Simulation summary

crystal  case  functional  remark  C_Q (e²qQ/h) of ¹⁷O [MHz]
underdense amorphous InGaZnO₄ of density 5.24 g/cm³  O atom (bonded to 2 In, 1 Ga and 1 Zn at 1.93 to 2.39 Å), defect-free, quenched sample 1  HSE06 on r2SCAN geometries  such values missed their lab check; a learned potential made the glass  2.82